We ran DFT (r2SCAN) on an O3≡Si• dangling bond near the SiO$_{2}$/Si$_{0.5}$Ge$_{0.5}$(001) interface, with the Si$_{0.5}$Ge$_{0.5}$ pseudomorphically strained to Si (3.6 Å into the amorphous SiO2 from interface 2, total charge 0, reaction: Si-F + H2O → Si-OH + HF) (remark: one path at one site in one model; the products have a lower arrangement; not checked against measurements) and found that its E$_{FS}$ relative to isolated neutral passivated site + H$_{2}$O(g) is 0.38 eV.
When a Si dangling bond (backed by three Si, a centre of the Pb family) near the interface of SiO2 on Si0.75Ge0.25(110) strained to Si (0.7 Å into the Si0.75Ge0.25 from interface 2, total charge 0, reaction: Si-H + H2O → Si-OH + H2) is calculated with RPBE (remark: one path at one site in one model; the bonds that change differ from those named; the products have a lower arrangement; not checked against measurements), the E$_{FS}$ relative to isolated neutral passivated site + H$_{2}$O(g) is 1.47 eV.